Compound  Symmetry  Case  Theory  Remark  Result
heavily lanthanum-doped ZnO (P63mc, 2.78% of the zinc replaced, 1.2×10²¹ dopant atoms/cm³)  -  periodic charge-neutral doping, pristine r2SCAN lattice constants, SOC not included  HSE06 on r2SCAN geometries  not checked against measurements  number of free electrons per dopant 1; theoretical band gap of the undoped host 2.514 eV
indium–antimony neutral-atom pair in isolation  -  lowest-energy electronic solution found, classical scattering integral over the repulsive part of the pair potential, In impact on Sb at rest, energy as E_lab  scalar-relativistic r2SCAN  not checked against measurements  nuclear stopping cross section (at 194 eV) 528 eV Å²; nuclear stopping cross section (at 583 eV) 1050 eV Å²; nuclear stopping cross section (at 1943 eV) 1990 eV Å²; nuclear stopping cross section (at 5829 eV) 3230 eV Å²
amorphous InGaZnO4 of low density (4.75 g/cm³)  -  Zn atom (neighbours O at 1.91, 1.91 and 2.08 Å; H at 1.68 Å; nearest metal Ga at 3.12 Å; 1.68 Å from the defect) at interstitial H (charge -1; as H on metal; nearest metals Zn at 1.7 Å, In at 1.9 Å, In at 3.4 Å, Zn at 3.5 Å and Ga at 3.5 Å)  HSE06 ΔSCF on r2SCAN geometries  not checked against measurements; a learned potential made the glass; usually not the lowest form at this charge; includes a lasting rearrangement of the glass; without the cell's charged background, about 0.2 eV higher per unit of positive charge  core-level Zn 2p binding-energy shift (relative to its element's mean in the defect-free film) -0.68 eV
In-Ga-Zn oxide (amorphous, 2:2:1 metal atomic ratio)  -  Ga atom (bonded to 5 O at 1.85 to 2.04 Å) (the higher in coupling of 2 such), pristine, quenched model 6  r2SCAN meta-GGA  such values missed their lab check; a learned potential made the glass; the sign means little, as η is near 1  quadrupole coupling C_Q of ⁷¹Ga -16.8 MHz; field-gradient asymmetry η 0.90
4H-SiC  P6_3mc  B in an interstitial position, 4H polytype, charge 0, spin 1/2, about Cs symmetry, nucleus: C with 4 Si at 1.86 to 1.89 Å, 2.81 Å from the atom with the most spin, mean of 2 alike  DD-PBE0 on HSE06 geometries  this charge is never the stable one  isotropic ¹³C hyperfine coupling a 17.3 MHz; axial ¹³C hyperfine coupling b (A∥ = a + 2b) 1.63 MHz; net spin on the atom (in its Voronoi cell) 0.018 electrons
rearranged form of amorphous Si3N4 with NH2 and NH  -  one impact of a neutral 25 eV Ar atom, incident along the normal, on a line that passes 1.12 Å from N 4.2 Å below the top and 0.41 Å from Si 5.2 Å below the top, slab at 0 K, at the moment of the greatest force on the projectile  r2SCAN molecular dynamics  one trajectory, not a mean; a learned potential made the glass  force on the projectile 17.1 eV/Å; distance from the projectile to the nearest N atom 1.86 Å; depth of the projectile (below the host's highest atom, negative above it) 3.20 Å
complexation of aqueous Sb(OH)3 by C6H8O7 to form Sb(C6H6O7)(OH) plus 2 H2O  -  ligand, in any protonation state: citrate  DLPNO-CCSD(T)/CBS//B3LYP-D4 plus ωB97M-V/SMD solvation with no outer waters  not checked against measurements, and ωB97M-V/SMD's mean absolute error on binding constants is 8.1 log units  log10 of the equilibrium constant at 25 °C 4.4
clean (0001) facet of Ru  -  reaction [C2H3O2]* + AlMe3 → Me* + [C2H3O2]AlMe2* (AlMe3 = trimethylaluminium) at a full inhibitor layer of acetic acid (bound by AcOH → C2H3O2* + ½ H2; 7.6 per nm²), less one molecule per cell,, surface cell area 1.57 nm²  r2SCAN+rVV10  an unconfirmed saddle  reacting Al-O distance at the transition state 2.77 Å; reacting Al-C distance at the transition state 1.97 Å; reacting C-Ru distance at the transition state 2.49 Å
NH2/OH/NH-terminated a-Si2N2O (1.7, 3.4 and 3.4 groups/nm², respectively)  -  etch step (*NH)2(*O)Si(OH) + HF(g) → (*NH)(*O)SiF(OH) + *NH2 (HF breaking the Si-N back bond, with a neighbouring group of the surface as the proton's relay), reacting Si: initial d(Si-O) = 1.62, 1.66 Å, d(Si-N) = 1.70, 1.73 Å, 1.70 Å bond broken, 1.18 nm² supercell  transition-state theory on rev-vdW-DF2//r2SCAN+rVV10  r2SCAN+rVV10 missed its lab check on barriers; a higher saddle may lie on the way; its edge-sharing tetrahedra may be unusually reactive; one patch of a glass that a learned potential made; one site of one small amorphous model; the surface is metastable, as it has a lower form  log10 of the rate of crossing the barrier in s⁻¹ (from the gas at 1 Torr, per free site, 250 °C) -3.2; log10 of the rate of crossing the barrier in s⁻¹ (from the gas at 1 Torr, per free site, 600 °C) -1.0; log10 of the rate constant of crossing the barrier in s⁻¹ (from the adsorbed state, 25 °C) -10.4; log10 of the rate constant of crossing the barrier in s⁻¹ (from the adsorbed state, 250 °C) -0.6; log10 of the rate constant of crossing the barrier in s⁻¹ (from the adsorbed state, 600 °C) 4.6
Sr3Tl5  Cmcm  axes b < a < c  r2SCAN meta-GGA  -  lattice constant a 10.673 Å; lattice constant b 8.683 Å; lattice constant c 11.168 Å
substitutional F on the N site at the 180° domain wall lying in the (10-10) plane of wurtzite GaN  -  IDB* zigzag wall, q = +2, 99 Å² of wall per defect, wall kept planar as it moves  LDA on r2SCAN+rVV10 geometries  not checked against measurements  barrier for the same area of wall without the defect 3.459 eV
PdAl  P213  Cl on Al's site  GGA-PBEsol  not checked against measurements  formation energy relative to that of Cl's most stable site (extreme Pd-rich limit, where a native defect costs no energy) 0.00 eV; formation energy relative to that of Cl's most stable site (extreme Al-rich limit, where a native defect costs no energy) 1.38 eV; formation energy relative to that of Cl's most stable site (chemical potentials midway between their two extremes) 0.00 eV
the reaction CCHCHC(O)CHC* → CHCHC* + CCHCO* on Rh(111)  -  -  rev-vdW-DF2  -  C-C distance in the transition state (breaking bond) 1.93 Å; magnitude of the transition state's imaginary frequency (rigid slab) 421 cm-1; net Bader charge on the adsorbate in the transition state -0.84 e; zero-point correction to the forward barrier -0.05 eV
gaseous SiCl3(StBu)  -  name: (tert-butanethiolato)trichlorosilane  r2SCAN-D4//ωB97X-D3(BJ)  not checked against measurements  vertical ionization energy 9.14 eV; adiabatic ionization energy 8.78 eV; adiabatic electron affinity (the anion is in loosely held pieces) 1.34 eV; anion vertical detachment energy (the anion is in loosely held pieces) 3.54 eV
the aqueous cleavage of the Si-O bond of Si(OH)-O at a corner of the prism Si6O9, on the edge between its two triangles, whose other corners bear H (a cluster model of SiO2) by HF with H3O⁺  -  3 further explicit waters, etchant at 1 mol/L, its parts already together, a second alternative to the lowest path found, associative path  PBE0-D3(BJ)/SMD//B3LYP-D4  this method missed its lab check  Gibbs energy barrier at 25 °C (largest rise from the reactants or any minimum reached first) 78.6 kJ/mol
SiO2 on polar GaN surfaces  -  Si atom (bonded to 4 O at 1.61 to 1.64 Å; 6.1 Å into the amorphous SiO2 from the interface at the N face (000-1) of GaN) (the lower in binding energy of 2 such) in a stack  PBEsol ΔSCF on HSE06 geometries  atoms' shifts narrowly missed their lab check; one small model of the interface; the frozen core made Si's shifts 12% too large in test molecules  core-level Si 2p binding-energy shift (relative to the mean line inside the amorphous SiO2) 0.04 eV; initial-state part of the Si 2p shift (relative to the mean line inside the amorphous SiO2) 0.04 eV; final-state (screening) part of the Si 2p shift (relative to the mean line inside the amorphous SiO2) 0.00 eV
IrAl  Pm-3m  V_Ir–S complex  PBEsol on rescaled r2SCAN geometries  not checked against measurements; the real crystal is probably full of vacancies, unlike this ideal one; the small cell strains the interstitial, raising its energy  log10 of the vacancies per host atom needed to trap half of the S (100 °C) -50.8; log10 of the vacancies per host atom needed to trap half of the S (400 °C) -28.4; log10 of the vacancies per host atom needed to trap half of the S (800 °C) -18.1
gas-phase ion-pair process e⁻ + SeO(OH) → SeO⁺ + OH⁻ + e⁻  -  -  CCSD(T)//ωB97X-D3(BJ)  not checked against measurements  thermochemical threshold energy at 0 K 10.67 eV
the reaction cyclo[CH2CH2CH2CHCH]* → cyclo[CH2CH2CHCHCH]* + H* on N-terminated ε-TaN(10-11)  -  -  optB88-vdW//rev-vdW-DF2  the same calculation in rev-vdW-DF2 missed its lab check  activation barrier from the adsorbed reactant 0.67 eV; energy of the transition state relative to the gas-phase reactant -1.34 eV
bare Cu(111)  -  methanesulfonic acid adsorbed, 0.88 nm² cell, gas at 10 Pa  transition-state theory on r2SCAN+rVV10  -  log10 of the equilibrium fractional coverage by the intact molecule, ignoring reactions (250 °C) -6.0
In-Zn-O in the amorphous phase (In:Zn at. ratio 2:1)  -  O atom (bonded to 4 In; 3.14 Å from the defect) at interstitial H (charge -1; as H on metal; nearest metals In at 1.8 Å, In at 2.1 Å, In at 2.7 Å, Zn at 3.1 Å and Zn at 3.4 Å)  LAK on r2SCAN geometries  such values missed their lab check; a learned potential made the glass; usually not the lowest form at this charge  quadrupole coupling C_Q of ¹⁷O -1.62 MHz
gaseous ZnHBr  -  name: bromohydridozinc  PBE0-D3(BJ)//ωB97X-D3(BJ)  not checked against measurements  vertical ionization energy 10.67 eV; adiabatic ionization energy 10.49 eV; adiabatic electron affinity 0.42 eV; anion vertical detachment energy 1.46 eV
Zr-doped 180° (100) domain wall (Zr on the Hf site) in the polar orthorhombic Pca2_1 phase of Hf0.5Zr0.5O2  -  with the tetragonal pattern reversed and the polar layers in register, cations ordered in planes that alternate along c, charge 0, defect at (0, 0, 0) of the non-polar parent's cell, one defect per 51 Å² of wall  r2SCAN on r2SCAN+rVV10 geometries  not checked against measurements  binding energy to the wall (positive if they attract) 0.034 eV; size of its energy difference between the two domains 0.000 eV
Si atom dissolved interstitially in amorphous Ta50N32O18  -  starting positions at the largest voids, after relaxation, mean over sites  r2SCAN meta-GGA  not checked against measurements; a learned potential made the glass; the glass settled further at some sites  solution energy (against bulk Si) 0.55 eV